* Pt4Co4Si3Ge (space group Pm): GGA-PBEsol total magnetic moment per atom 0.17 Bohr magnetons per atom
* Rh5Pt (space group P-62m): rVV10 calculated VBM–CBM gap 0.00 eV